Calculated properties

| compound | case | method | remark | result |
|---|---|---|---|---|
| SiHF₂* → SiHF* + F* on Ru(0001) | - | harmonic transition-state theory on rev-vdW-DF2 | this method missed its lab check on barriers; a bond is so stretched that an adsorbate may be little more than its pieces; further bonds break past the saddle | log10 of the backward rate constant in s⁻¹ (300 °C, per site at unit coverages) 10.1 |
| surface decomposition of SiClI₂* to SiI₂* + Cl* on the Si termination of tetragonal-phase MoSi₂(112) | - | harmonic transition-state theory on optB88-vdW//rev-vdW-DF2 | the same calculation in rev-vdW-DF2 missed its lab check on barriers; a pose with a barely broken bond is lower; the saddle is mainly another motion than the bond's breaking | log10 of the backward rate constant in s⁻¹ (300 °C, per site at unit coverages) 6.4 |
| conversion of Ta(NH)I₃* to Ta(HI)NI₂* on N-terminated ε-TaN(10-11) | - | harmonic transition-state theory on RPBE//rev-vdW-DF2 | only an estimate, as no saddle converged; a reactant or product has no intact minimum | log10 of the backward rate constant in s⁻¹ (300 °C) 11.2 |
| the reaction SiHN(C(CH3)(NCH3))(CH3)* → SiN(C(CH3)(NCH3))(CH3)* + H* on Ni/Si-terminated NiSi(111) | - | harmonic transition-state theory on RPBE//rev-vdW-DF2 | the surface itself rearranges | log10 of the backward rate constant in s⁻¹ (300 °C, per site at unit coverages) 1.7 |
| reaction Ti(Cp)* → Ti(cyclo[CCHCHCHCH])* + H* on Al-terminated γ-TiAl(110) | - | harmonic transition-state theory on r2SCAN+rVV10//rev-vdW-DF2 | the same calculation in rev-vdW-DF2 missed its lab check on barriers; the slab's lower magnetic state isn't used | log10 of the backward rate constant in s⁻¹ (300 °C, per site at unit coverages) 0.3 |
| bond-breaking step N₂H₄* → NH₂NH* + H* on chlorine-precovered molybdenum (110), 8.9 Cl nm⁻² | 1.12 nm² surface supercell | harmonic transition-state theory on RPBE//rev-vdW-DF2 | the layer rearranges into a higher form than its reference, and a lower one may exist; the barrier may be too high, as the path starts above the reactants' lowest state | log10 of the backward rate constant in s⁻¹ (300 °C, per site at unit coverages) 1.2 |
| the reaction B2* → 2 B* on Al/Co-terminated CoAl(110) | - | harmonic transition-state theory on optB88-vdW//rev-vdW-DF2 | the same calculation in rev-vdW-DF2 missed its lab check on barriers; the saddle has no imaginary mode on a rigid slab | log10 of the backward rate constant in s⁻¹ (300 °C, per site at unit coverages) 3.5 |
| reaction Al(CH3CH(CH2)CH3)2(CH2CHCH2)* → Al(CH3CH(CH2)CH3)2* + CH2CHCH2* on Al/Rh-terminated RhAl(110) | - | harmonic transition-state theory on rev-vdW-DF2 | this method missed its lab check on barriers; the barrier may be far too high, as the path may not begin at the reactant's lowest pose; the path may not begin at the reactant's pose; no saddle was found on the path | log10 of the backward rate constant in s⁻¹ (300 °C, per site at unit coverages) 4.6; log10 of the reaction probability per collision from the gas (300 °C) 0.0 |
| reaction AlH2(Me-amd)* → AlH(Me-amd)* + H* on Cu(111) | Me-amd: N,N'-dimethylacetamidinate | harmonic transition-state theory on RPBE//rev-vdW-DF2 | no saddle, as the path falls straight to the products; a reactant or product has no intact minimum | log10 of the backward rate constant in s⁻¹ (300 °C, per site at unit coverages) 8.9 |
| reaction IrCp(CO)2* + O* → Ir(cyclo[CCHCHCHCH])(CO)2* + OH* on Ir(211) | - | harmonic transition-state theory on r2SCAN+rVV10//rev-vdW-DF2 | the same calculation in rev-vdW-DF2 missed its lab check on barriers | log10 of the backward rate constant in s⁻¹ (300 °C, per site at unit coverages) -10.8 |
| the reaction SiBrI* → SiBr* + I* on Si-terminated TaSi2(10-12) | - | harmonic transition-state theory on rev-vdW-DF2 | this method missed its lab check on barriers; the surface itself rearranges | log10 of the backward rate constant in s⁻¹ (300 °C, per site at unit coverages) 4.4 |
| CH₃CCH₂* → CH₂CCH₂* + H* on Co(0001) | - | harmonic transition-state theory on RPBE//rev-vdW-DF2 | the program warned about an electronic state | log10 of the backward rate constant in s⁻¹ (300 °C, per site at unit coverages) 8.7 |